{"compound": "Al2H8Mg", "space_group": "No. 164", "method": "r²SCAN+rVV10 shifted to the HSE06 gap", "static refractive index n(0)": 1.68, "ion-clamped dielectric constant": 2.81, "refractive index at 589 nm": 1.71, "birefringence Δn at long wavelengths": 0.019, "birefringence at 589 nm": 0.021, "Abbe coefficient": 28}
{"compound": "CoHPO3·H2O", "space_group": "No. 29", "method": "r²SCAN+U+rVV10 shifted to the HSE06 gap", "static refractive index n(0)": 1.64, "ion-clamped dielectric constant": 2.70, "refractive index at 589 nm": 1.66, "birefringence Δn at long wavelengths": 0.023, "birefringence at 589 nm": 0.024, "Abbe coefficient": 58}
{"compound": "CoF6In", "space_group": "No. 2", "method": "r²SCAN+U shifted to the HSE06 gap", "static refractive index n(0)": 1.56, "ion-clamped dielectric constant": 2.44, "refractive index at 589 nm": 1.59, "birefringence Δn at long wavelengths": 0.032, "birefringence at 589 nm": 0.036, "Abbe coefficient": 32}
{"compound": "HfLiRbSe3", "space_group": "No. 11", "method": "r²SCAN+rVV10 shifted to the HSE06 gap", "static refractive index n(0)": 2.42, "ion-clamped dielectric constant": 5.85, "refractive index at 589 nm": 2.74, "birefringence Δn at long wavelengths": 0.261, "birefringence at 589 nm": 0.613, "photon energy at which the direct absorption coefficient reaches 1 μm⁻¹ [eV]": 2.22}
{"compound": "Cl7K3Np", "space_group": "No. 8", "method": "r²SCAN+rVV10 shifted to the HSE06 gap", "static refractive index n(0)": 1.66, "ion-clamped dielectric constant": 2.75, "refractive index at 589 nm": 1.69, "birefringence Δn at long wavelengths": 0.012, "birefringence at 589 nm": 0.016, "Abbe coefficient": 25}
{"compound": "K3Ho2ErSe6", "space_group": "C2/m", "method": "r²SCAN+rVV10 shifted to the HSE06 gap", "static refractive index n(0)": 2.28, "ion-clamped dielectric constant": 5.18, "refractive index at 589 nm": 2.41, "birefringence Δn at long wavelengths": 0.121, "birefringence at 589 nm": 0.165, "Abbe coefficient": 12}
{"compound": "K3TmSi2O7", "space_group": "P63/mcm", "method": "r²SCAN shifted to the HSE06 gap", "static refractive index n(0)": 1.61, "ion-clamped dielectric constant": 2.59, "refractive index at 589 nm": 1.62, "birefringence Δn at long wavelengths": 0.000, "birefringence at 589 nm": 0.000, "Abbe coefficient": 64}
{"compound": "AgCl8Li2Os", "space_group": "No. 2", "method": "r²SCAN+rVV10 shifted to the HSE06 gap", "static refractive index n(0)": 2.91, "ion-clamped dielectric constant": 8.45, "refractive index at 589 nm": 1.98, "birefringence Δn at long wavelengths": 1.559, "birefringence at 589 nm": 0.954, "photon energy at which the direct absorption coefficient reaches 1 μm⁻¹ [eV]": 0.81}
{"compound": "Br3ClOs", "space_group": "No. 9", "method": "r²SCAN+rVV10 shifted to the HSE06 gap", "static refractive index n(0)": 3.06, "ion-clamped dielectric constant": 9.37, "refractive index at 589 nm": 2.14, "birefringence Δn at long wavelengths": 1.163, "birefringence at 589 nm": 1.224, "photon energy at which the direct absorption coefficient reaches 1 μm⁻¹ [eV]": 1.01}
{"compound": "Br8Ca3Mn", "space_group": "No. 166", "method": "r²SCAN+U+rVV10 shifted to the HSE06 gap", "static refractive index n(0)": 1.81, "ion-clamped dielectric constant": 3.27, "refractive index at 589 nm": 1.84, "birefringence Δn at long wavelengths": 0.032, "birefringence at 589 nm": 0.035, "Abbe coefficient": 34}
{"compound": "K2RaSnTe4", "space_group": "No. 121", "method": "r²SCAN+rVV10 shifted to the HSE06 gap", "static refractive index n(0)": 2.53, "ion-clamped dielectric constant": 6.38, "refractive index at 589 nm": 2.95, "birefringence Δn at long wavelengths": 0.026, "birefringence at 589 nm": 0.004, "photon energy at which the direct absorption coefficient reaches 1 μm⁻¹ [eV]": 2.29}
{"compound": "MoSe3TeW", "space_group": "No. 156", "method": "r²SCAN+rVV10 shifted to the HSE06 gap", "static refractive index n(0)": 3.68, "ion-clamped dielectric constant": 13.6, "refractive index at 589 nm": 4.30, "birefringence Δn at long wavelengths": 0.767, "birefringence at 589 nm": 1.049, "photon energy at which the direct absorption coefficient reaches 1 μm⁻¹ [eV]": 1.42}
{"compound": "AlCl6Cs2Li", "space_group": "No. 164", "method": "r²SCAN+rVV10 shifted to the HSE06 gap", "static refractive index n(0)": 1.71, "ion-clamped dielectric constant": 2.91, "refractive index at 589 nm": 1.73, "birefringence Δn at long wavelengths": 0.001, "birefringence at 589 nm": 0.001, "Abbe coefficient": 53}
{"compound": "NaTlTiO3", "space_group": "C2/c", "method": "r²SCAN shifted to the HSE06 gap", "static refractive index n(0)": 2.16, "ion-clamped dielectric constant": 4.68, "refractive index at 589 nm": 2.25, "birefringence Δn at long wavelengths": 0.099, "birefringence at 589 nm": 0.111, "Abbe coefficient": 19}
{"compound": "GeLu2O5", "space_group": "No. 62", "method": "r²SCAN shifted to the HSE06 gap", "static refractive index n(0)": 1.90, "ion-clamped dielectric constant": 3.61, "refractive index at 589 nm": 1.92, "birefringence Δn at long wavelengths": 0.012, "birefringence at 589 nm": 0.012, "Abbe coefficient": 53}
{"compound": "BaRh2Si9", "space_group": "No. 15", "method": "r²SCAN shifted to the HSE06 gap", "static refractive index n(0)": 5.06, "ion-clamped dielectric constant": 25.6, "refractive index at 589 nm": 5.54, "birefringence Δn at long wavelengths": 0.767, "birefringence at 589 nm": 1.093, "photon energy at which the direct absorption coefficient reaches 1 μm⁻¹ [eV]": 0.70}